Simulation summary

(001) CuCl2, top Cu atom (originally bonded to 4 Cl) carrying 1 dmae (the surface has 1 Cl fewer; dmae = 2-dimethylaminoethoxide), simulation cell with a 1.67 nm² cross-section parallel to the surface / r²SCAN+rVV10 (remark: a lower magnetic state may exist) / Bader charge of the Cu atom: 1.05 e / overall QTAIM (Bader) charge of the ligands: -0.31 e / outward displacement of the Cu atom: 1.40 Å / shortest surface bond of the Cu atom: 2.32 Å / no. of Cu-surface bonds left: 3
Cu(111) + adatom, added Cu atom (originally bonded to 3 Cu) carrying 1 tfac (tfac = trifluoroacetylacetonate), simulation cell with a 1.37 nm² cross-section parallel to the surface / r²SCAN+rVV10 / Bader charge of the Cu atom: 0.47 e / overall QTAIM (Bader) charge of the ligands: -0.72 e / outward displacement of the Cu atom: 0.01 Å / shortest surface bond of the Cu atom: 2.37 Å / no. of Cu-surface bonds left: 3